Computed values

Calculations on the (103) surface of HfTa2TeO10 (space group I-4m2) with r²SCAN (remark: may be polar) yield a surface energy σ of 1.28 J/m2.
Calculations on Cs₂RbGaOS₂ (110) (space group #14) with r²SCAN yield a surface energy σ of 0.24 J/m2.
Calculations on the (01-11) surface of ZnHfN2 (space group P3m1) with r²SCAN yield a surface energy σ of 1.47 J/m2.
With r2SCAN+rVV10, we obtain for the (111) surface of P4O6Se (space group P21/c) a surface energy σ of 0.17 J/m2.
Calculations on the (11-20) surface of AlCrO3 (space group R3c) with r2SCAN+U yield a surface energy σ of 2.21 J/m2.
With r2SCAN+rVV10, we obtain for the (130) face of (SF₃)(BF₄) (trifluorosulfonium tetrafluoroborate) (space group #36) a surface energy σ of 0.18 J/m2.
Calculations on CoRu₃Sb₉Te₃ (12-32) (space group #146) (without spin polarization) with r²SCAN (remark: may be polar) yield a surface energy σ of 0.91 J/m2.
Calculations on CdSnP₈ (-111) (space group #2) with r²SCAN yield a surface energy σ of 0.30 J/m2.